First-principles data

Within r²SCAN+D3(BJ)-ATM, a neutral Mo-on-Si antisite (Mo_Si) (next to 10 Mo) in monoclinic Mo10Si5P in C2, No. 5 (supercell size: 32 atoms, reference: pure elements) is found to have a formation energy of 1.98 eV.
Within MACE-MPA-0 (machine-learned potential), a neutral W vacancy defect (Vac_W) (site 1 of 2) in orthorhombic NbW2MoS8 (niobium tungsten molybdenum sulfide) in Pmm2, No. 25 (supercell size: 24 atoms, reference: pure elements) (remark: doubtful: it includes the strain energy of another functional's geometry) is found to have a formation energy of 4.42 eV.
Within optB88-vdW, a neutral Bi-on-Se antisite (Bi_Se) (next to 6 Sb) in trigonal BiSb5Se3Te6 in P3m1, No. 156 (supercell size: 45 atoms, reference: pure elements) (remark: doubtful: it includes the strain energy of another functional's geometry) is found to have a formation energy of 1.73 eV.
A neutral Mg vacancy defect (Vac_Mg) in tetragonal Mg-Cr-Pd compound MgCrPd6 in P4/mmm, No. 123 (supercell size: 32 atoms, reference: pure elements) was studied in HSE06 (remark: doubtful: it includes the strain energy of another functional's geometry), where its formation energy equals 3.34 eV.
Within HSE06, a neutral Zr interstitial in K2ZrTaO6 in Fm-3m (40-atom cell, from the pure elements) (remark: doubtful: it includes the strain energy of another functional's geometry) is found to have a formation energy of -11.27 eV.
A neutral As-on-Bi antisite in Ti6Bi2As in P31m (27-atom cell, from the pure elements) was studied in WC (remark: doubtful: it includes the strain energy of another functional's geometry), where its formation energy equals -1.58 eV.
Within r²SCAN, a neutral Al vacancy defect (Vac_Al) in a sheet of AlOCl (supercell size: 24 atoms, reference: pure elements) is found to have a formation energy of 11.15 eV.
A neutral Rh vacancy defect (Vac_Rh) (4-fold site) in tetragonal Ti2FeRh5B2 (titanium iron rhodium boride) in P4/mbm, No. 127 (supercell size: 40 atoms, reference: pure elements) was studied in PET-OMat-S (machine-learned potential), where its formation energy equals 2.06 eV.
A neutral S-on-W antisite (S_W) (site 1 of 2) in triclinic TaW2MoS8 (tantalum tungsten molybdenum sulfide) in P1, No. 1 (supercell size: 24 atoms, reference: pure elements) was studied in r²SCAN+SOC (remark: doubtful: it includes the strain energy of another functional's geometry), where its formation energy equals 4.95 eV.
A neutral Co-on-Al antisite (next to 8 Ru) in Ru7CoAl8 in Cmmm (32-atom cell, from the pure elements) was studied in PBEsol, where its formation energy equals 2.00 eV.
A neutral Li vacancy defect (Vac_Li) in rhombohedral ordered Cs1.5Li1.5As in R-3m, No. 166 (supercell size: 32 atoms, reference: pure elements) was studied in r²SCAN, where its formation energy equals 1.84 eV.
The neutral Ca self-interstitial (Ca_i) in tetragonal Ca-Rh-Ni-Ga compound Ca2Rh3NiGa4 in P-4m2, No. 115 (supercell size: 30 atoms, reference: pure elements) was studied in r²SCAN+SOC (remark: doubtful: it includes the strain energy of another functional's geometry), where its formation energy equals 3.06 eV.
Neutral interstitial C (C_i) in orthorhombic Ba2Au3Si (barium gold silicide) in Pmm2, No. 25 (supercell size: 24 atoms, reference: pure elements) was studied in LDA (remark: doubtful: it includes the strain energy of another functional's geometry), where its formation energy equals 0.61 eV.
A neutral Te vacancy defect (Vac_Te) (8-fold site) in triclinic CsMnTe2 (cesium manganese telluride) in P-1, No. 2 (supercell size: 32 atoms, reference: pure elements) was studied in PET-OMat-S (machine-learned potential), where its formation energy equals 1.13 eV.
Within BEEF-vdW, a neutral Rb vacancy defect (Vac_Rb) in tetragonal Rb2NbSeCl5 in I4mm, No. 107 (supercell size: 36 atoms, reference: pure elements) (remark: doubtful: it includes the strain energy of another functional's geometry) is found to have a formation energy of 4.56 eV.
Within r²SCAN, a neutral Ge vacancy defect (Vac_Ge) (next to 6 Pd, 2 Ti and 1 W) in orthorhombic Ti2WPd3Ge3 (titanium tungsten palladium germanide) in Amm2, No. 38 (supercell size: 36 atoms, reference: pure elements) is found to have a formation energy of 1.37 eV.